Simulation summary

cubic Nb6SbTe [Pm-3] by r2SCAN => Vzz(Nb) 2.15 ×10²¹ V/m², quadrupole asymmetry parameter for niobium 0.97, magnitude of the Nb quadrupole coupling constant 16.6 MHz, Nb NQR frequency ν_NQR (highest line) 2.54 MHz, Vzz(Sb) 0.00 ×10²¹ V/m², Vzz(Te) 0.00 ×10²¹ V/m²